First-principles data

| Compound | Case | Theory | Remark | Result |
|---|---|---|---|---|
| CoCp2 adsorbed on Co/Si-terminated CoSi(100) precovered with 3.8 I per nm² | 1.56 nm² cell | rev-vdW-DF2 | the search may have missed a lower arrangement of the layer | d(C_ads–Co_surf), shortest 2.21 angstrom; longest Co–C bond in the adsorbed species 2.10 angstrom; longest C-C bond length in the adsorbate 1.47 angstrom |
| V_As–2F complex near the Al2O3/cation-terminated In0.5Ga0.5As(001) interface | 2.0 Å into the In0.5Ga0.5As from interface 1, the upper cation-terminated (001) face of In0.5Ga0.5As against Al2O3 | HISS | one site in one model; a metastable level in HSE06; the same calculation in HSE06 missed its lab check | thermodynamic charge transition level ε(0/-1) referenced to the In0.5Ga0.5As valence band maximum 0.67 eV |